Computed values

hybrid DFT (HSE06) predicts that V2O3 (space group Immm) has a density of electronic states g(E) within roughly 0.2 eV on either side of the Fermi level of 0.072 states/eV per atom.

BLYP gives LaPtAlSi2 (space group I4mm) a density of electronic states g(E) within roughly 0.2 eV on either side of the Fermi level of 0.401 states/eV per atom.